r2SCAN meta-GGA run on ordered Mg₀.₂₅Zn₀.₇₅O (#8), (100)-plane biaxial strain: -1.2% finished: mean atomic volume = 11.7 A^3/atom